{"compound": "lanthanum platinum silicide (LaPt₂Si₂)", "space_group": "P4/nmm", "method": "r²SCAN", "average volume per atom [Å3/atom]": 18.3}
{"compound": "NpOF3", "space_group": "R3m", "method": "r²SCAN+D4", "density [g/cm^3]": 6.47, "energy relative to competing phases [meV/atom]": 52}
{"compound": "cesium lanthanum gallium bromide (Cs₂LaGaBr₆)", "space_group": "R-3", "method": "r²SCAN", "density [g/cm^3]": 3.89, "energy relative to competing phases [meV/atom]": 68, "crystal binding energy relative to isolated atoms [eV/atom]": 3.47}
{"compound": "Ba₂EuSbO₆", "space_group": "I4/m", "system": "U: 5, valence: 3", "method": "r²SCAN+U, with Eu³⁺ and U = 5 eV", "r2SCAN+U bandgap with 4f electrons treated as valence [eV]": 2.55}
{"compound": "titanium oxide (Ti₈O₁₁)", "space_group": "P1", "method": "r²SCAN+U", "remark": "the magnetic order is undecided", "largest site-resolved magnetic moment [Bohr magnetons]": 0.97, "magnetic polarization J [T]": 0.00, "energy of the lowest non-ferromagnetic order relative to the ferromagnetic state [meV per magnetic atom]": -73.8}
{"compound": "rubidium gadolinium copper sulfide (RbGd₂CuS₄)", "space_group": "Cmcm", "method": "r²SCAN+rVV10", "magnetic moment per atom [μ_B/atom]": 0.00}
{"compound": "aluminum thorium fluoride (AlThF₇)", "space_group": "P2₁", "method": "r²SCAN", "calculated bandgap [eV]": 7.34}
{"compound": "antimony (Sb)", "space_group": "P6₃/mmc", "method": "GGA-PBE", "formation energy from the elements [eV/atom]": 0.28, "experiment": "Sb (amorphous, IV explosive): formation enthalpy = 2.54 kcal/mol (298 K)"}
{"compound": "rubidium silver antimonide (Rb₃Ag₃Sb₂)", "space_group": "R-3m", "method": "HSE", "calculated bandgap [eV]": 1.74}
{"compound": "defect chalcopyrite zinc gallium telluride", "space_group": "I-4", "method": "r²SCAN+rVV10", "formation energy from the elements [eV/atom]": -0.45}
{"compound": "chromium vanadium oxide (Cr₃VO₆)", "space_group": "R3", "method": "GGA-PBE", "largest site-resolved magnetic moment [Bohr magnetons]": 2.24, "magnetic polarization J [T]": 0.12, "magnitude of the spin polarization at the Fermi level [%]": 100, "energy of the lowest non-ferromagnetic order relative to the ferromagnetic state [meV per magnetic atom]": -110}
{"compound": "cobalt chromium chloride (CoCrCl₄)", "space_group": "P2₁2₁2", "method": "r²SCAN+U+rVV10", "average volume per atom [Å3/atom]": 21.0}
{"compound": "strontium bismuth iron oxide (Sr₃Bi₂Fe₂O₉)", "space_group": "C2/m", "method": "r²SCAN+U", "magnetic moment per atom [μ_B/atom]": 0.00}
{"compound": "lithium triborate (LiB₃O₅)", "space_group": "Pna2₁", "system": "gap: HSE06, wavelength: 589, thickness: 500", "method": "r²SCAN with independent particles and HSE06's gap, where absorption reaches 1 per μm", "remark": "0.85 eV above the gap", "absorption onset (α = 1 μm⁻¹) [eV]": 10.74}
{"compound": "cobalt nickel silicide (CoNiSi)", "space_group": "Pnma", "method": "r²SCAN", "shear modulus [GPa]": 91.7, "Young's modulus [GPa]": 240}
{"compound": "radium silver sulfide (RaAg₂S₂)", "space_group": "I4/mmm", "method": "HSEsol", "calculated Eg^dir [eV]": 1.71, "density [g/cm^3]": 7.43}
{"compound": "Cu₃TeS₃I", "space_group": "R3m", "method": "HSE", "calculated bandgap [eV]": 1.67}
{"compound": "rubidium cobalt oxide (Rb₂Co₂O₅)", "space_group": "C2/c", "method": "r²SCAN+U", "calculated Eg^dir [eV]": 1.79}
{"compound": "KNaZn2P2", "space_group": "P-3m1", "method": "HSE", "calculated Eg^dir [eV]": 1.79}
{"compound": "strontium samarium oxide (Sr₅Sm₂O₈)", "space_group": "P-3m1", "system": "compare: mixture", "method": "GGA-PBE", "remark": "4f levels left out", "volume per atom (PBE) [Å3/atom]": 18.45, "energy of formation calculated with the PBE functional [eV/atom]": -2.875}
{"compound": "rhombohedral trinickel diselenide", "method": "GGA-PBE", "magnetic moment per atom [μ_B/atom]": 0.00}
{"compound": "AlCr(BO₃)₂", "space_group": "R-3", "system": "double counting: following, kelvin: 1200", "method": "PBEsol+DMFT at 1200 K, paramagnetic", "largest PM-state long-lived site magnetic moment along one axis calculated with DMFT [Bohr magnetons]": 3.0, "largest single-axis instantaneous local moment from dynamical mean-field theory [Bohr magnetons]": 3.11}
{"compound": "antifluorite lithium sulfide", "method": "r²SCAN+rVV10", "density [g/cm^3]": 1.67, "energy relative to competing phases [meV/atom]": -793, "crystal binding energy relative to isolated atoms [eV/atom]": 3.62, "experiment": "density = 1.63 g/cm³ (fluorite, X-ray), cohesive energy = 250.8 kcal/mol (antifluorite)"}
{"compound": "lithium zirconium tungsten oxide (Li₂ZrWO₆)", "space_group": "R3", "method": "r²SCAN", "shear modulus [GPa]": 77.8, "Young's modulus [GPa]": 192}